Computed values

YSi3 [I4/mmm] by r2SCAN -> 4d-projected local density of states at the Fermi level per eV per yttrium atom 0.42, 3p-projected local density of states at the Fermi level per eV per silicon atom 0.21